{"compound": "bare Cu(100)", "system": "ordered monolayer of the thiol C11H24S (R-SH → RS* + ½ H2, R = undecyl), 3.94 molecules per nm², 1 per cell", "method": "rev-vdW-DF2", "remark": "this kind of calculation missed its lab check; without the metal adatoms that real thiolates bind; such changes were mostly too negative", "work function difference (coated minus uncoated) [eV]": -1.51}